{"compound": "Zr2TiC3", "space_group": "I4/mmm", "method": "r2SCAN", "formation energy [eV/atom]": -1.0}
{"compound": "orthorhombic Ni₂ZnCa₂", "space_group": "No. 71", "system": "+1.6% isotropic strain within the (100) plane", "method": "PBEsol", "remark": "without LO-TO splitting", "highest zone-center phonon [cm-1]": 223}
{"compound": "TiTaCr4", "space_group": "F-43m", "method": "r2SCAN+rVV10", "formation energy [eV/atom]": 0.0}
{"compound": "orthorhombic CdSr₂Sb₂", "space_group": "No. 36", "method": "optB88-vdW", "calculated band gap [eV]": 0.7}
{"compound": "tetragonal Ru₆WNbSi₄", "space_group": "No. 139", "system": "+0.5% [001] uniaxial strain", "method": "PBEsol", "lattice constant a [Å]": 4.072, "lattice constant c [Å]": 19.07, "density [g/cm³]": 10.46, "mean distance to the nearest neighbour [Å]": 2.522, "shortest distance from Nb to its first shell of neighbours [Å]": 2.768, "longest distance from Nb to its first shell of neighbours [Å]": 3.251}
{"compound": "β-Ge3N4", "space_group": "P63/m", "system": "-3% biaxial strain in the (10-10) plane, other dimensions held", "method": "PET-OMat-S (machine-learned potential)", "energy relative to the unstrained cell [meV/atom]": 31.42, "mean in-plane stress, positive in tension [GPa]": -14.00}
{"compound": "tetragonal FeAgI₄", "space_group": "No. 82", "method": "PBEsol", "remark": "not the ground state", "volume [Å³/atom]": 37}
{"compound": "cubic TeN₂", "space_group": "No. 227", "system": "same cell size and shape as WN₂", "method": "r2SCAN", "remark": "without LO-TO splitting", "highest zone-center phonon [cm-1]": 1189}
{"compound": "tetragonal BiYO₄", "space_group": "No. 141", "method": "r2SCAN+D3(BJ)-ATM", "lowest optical phonon at the zone centre (negative if imaginary) [cm⁻¹]": -43.92, "mean electronic relative permittivity": 4.793, "long-wavelength refractive index (mean over directions)": 2.189}
{"compound": "rhombohedral RhLaH₆", "space_group": "No. 166", "method": "SevenNet-0 (machine-learned potential)", "elastic constant C44 [GPa]": 17.73, "Poisson's ratio (Hill average)": 0.350, "longitudinal speed of sound in a polycrystal [km/s]": 4.071, "transverse speed of sound in a polycrystal [km/s]": 1.954, "elastic Debye temperature [K]": 304.8}
{"compound": "orthorhombic Al₅AgMoNb", "space_group": "No. 25", "method": "r2SCAN", "electron-phonon coupling constant λ": 0.199, "electrons' mean free path at 300 K [nm]": 8.194}
{"compound": "rhombohedral Zn₂Hg₂Cd₃S₇", "space_group": "No. 160", "method": "PBEsol", "bulk modulus [GPa]": 64}